| Formula | System | Theory | Remark | Result |
|---|---|---|---|---|
| clean m-ZrO2(-111) | Cl atom (in AlCl2; bonded to Al, and to Zr of the surface) of reacted AlCl3 (split into AlCl2 (on O and Zr) and Cl (on Zr)), coverage 0.75 × 10¹⁴ cm⁻² | r2SCAN ΔSCF on r2SCAN+rVV10 geometries | not checked against measurements; other products may be lower | Cl 2p3/2 core-electron binding energy shift (ΔCEBE) relative to Cl bound to Al in an isolated AlCl3 molecule -2.13 eV; initial-state Cl 2p3/2 chemical shift referenced to Al-bonded Cl in the free AlCl3 molecule -0.59 eV; final-state relaxation contribution to the Cl 2p3/2 chemical shift from chlorine bonded to aluminum in the free AlCl3 molecule -1.54 eV |
| initially bare α-MoO3(010), after adsorbing 7.0 HF per nm² | 1.29 nm² cell | rev-vdW-DF2//r2SCAN+rVV10 | a rebuilt layer, which a real surface needn't reach; the slab may be too thin | change in vacuum level on surface modification, aligned to the potential in the slab interior -0.49 eV |
| Si(100)-(2×1):F with F–Si–Si–F dimers | Cl atom (in BCl2; bonded to B; one of 2 alike) of reacted BCl3 (split into BCl2F (with F from the slab, with no bond to the surface) and Cl (on Si)), coverage 0.85 × 10¹⁴ cm⁻² | HSE06 ΔSCF on r2SCAN+rVV10 geometries | its lab check passed, but had no case like this; other products may be lower | Cl 2p3/2 core ionization energy (relative to the vacuum level of the surface with no adsorbate, calibrated using one experimental peak) 206.12 eV |
| SiHF_ads → SiH_ads + F_ads on silicon-terminated NiSi2(111) | - | rev-vdW-DF2 | this method missed its lab check | activation barrier relative to the adsorbed reactant 0.65 eV |